Simulation summary

r²SCAN predicts that NiV₃ [Pm3̄n] has a density of states within about 0.2 eV of the Fermi level of 1.388 states/eV per atom.